Task: estimate the DFT-r2SCAN result for an O atom (bonded to 1 In and 3 Ga at 1.87 to 2.31 Å) in InGaZnO₄ (amorphous, low density, 5.53 g/cm³) (no defects, quench #7) (remark: such values missed their lab check; a learned potential made the glass).
Answer: quadrupole coupling C_Q of ¹⁷O 3.85 MHz and field-gradient asymmetry η 0.65

Task: estimate the DFT-r2SCAN result for an O atom (bonded to 2 In and 1 Ga at 1.87 to 2.12 Å) in amorphous In-Ga mixed oxide with a molar In-to-Ga ratio of 1:1 (no defects, quench #2) (remark: such values missed their lab check; a learned potential made the glass).
Answer: quadrupole coupling C_Q of ¹⁷O 3.89 MHz and field-gradient asymmetry η 0.21

Task: estimate the DFT-r2SCAN result for an O atom (bonded to 3 Zn; 3.20 Å from the defect) at an O vacancy holding one H (charge +1; as H on metal; the missing O was bonded to 1 In and 3 Zn; nearest metals Zn at 1.7 Å, Zn at 1.9 Å, In at 2.2 Å, Zn at 2.5 Å and Ga at 3.6 Å) in amorphous In-Ga-Zn oxide (In:Ga:Zn = 1:1:4) (remark: such values missed their lab check; a learned potential made the glass).
Answer: quadrupole coupling C_Q of ¹⁷O 4.35 MHz and field-gradient asymmetry η 0.28

Q: What does HSE06 on r2SCAN geometries give for an O atom (bonded to 1 In, 1 Ga and 1 Zn at 1.82 to 2.04 Å) in amorphous In-Ga-Zn-O (In:Ga:Zn = 1:1:2) (no defects, quench #5) (remark: such values missed their lab check; a learned potential made the glass)?
A: The quadrupole coupling C_Q of ¹⁷O is 5.57 MHz.